First-principles data

the ZrCl(NH2) + Cl⁺ + 2e⁻ channel in the electron ionization of gas-phase ZrCl2(NH2) was studied in B2GP-PLYP-D3(BJ)//ωB97X-D3(BJ) (remark: not checked against measurements; a ground state's spin is unsure), where its thermochemical reaction threshold ΔE(0 K) equals 18.35 eV.